Formula; System; Functional; Result
gaseous NbCl4(NHtBu); name: (tert-butylamido)tetrachloroniobium; ωB97X-D3(BJ); "Hirshfeld charge on Nb 0.77 e; lowest Cl Hirshfeld atomic charge -0.22 e; maximum Hirshfeld atomic charge q_max(Cl) -0.18 e; Hirshfeld charge of the NHtBu ligand 0.06 e"
gaseous NbCl5(py)⁺; doublet, cation of: pentachloro(pyridine)niobium; ωB97X-D3(BJ); "Hirshfeld charge on Nb 0.75 e; lowest Cl Hirshfeld atomic charge -0.04 e; maximum Hirshfeld atomic charge q_max(Cl) 0.02 e; Hirshfeld charge on the pyridine ligand 0.33 e; Hirshfeld spin population ρ_spin(Nb) 0.00; lowest Hirshfeld spin population on a single Cl atom 0.00"